formula, case, functional, remark, result
RuHCl(CO)₃/RuAl(110) with mixed Al/Ru termination, -, RPBE//rev-vdW-DF2, the same calculation in rev-vdW-DF2 missed its lab check, "formation energy with Ru(s), CH₄(g), H₂O(g), HCl(g) and H₂(g) as reference species 3.86 eV"
CCF₃ on Ir(100), -, RPBE//rev-vdW-DF2, the same calculation in rev-vdW-DF2 missed its lab check, "ΔE_f (vs. CH₄(g), HF(g), H₂(g)) 3.76 eV"
CH₂CH₂I adsorbed on Rh(111) with an I precoverage of 5.0 nm⁻², slab cell with a surface area of 1.01 nm², RPBE//rev-vdW-DF2, the same calculation in rev-vdW-DF2 missed its lab check on clean surfaces; an adsorbed state may be short-lived, "ΔE_f (vs. CH₄(g), HI(g), H₂(g)) 3.43 eV"
"NH adsorbate on NiAl(100), Al-terminated", -, RPBE//rev-vdW-DF2, the same calculation in rev-vdW-DF2 missed its lab check, formation energy referenced to gas-phase NH₃ and H₂ -0.52 eV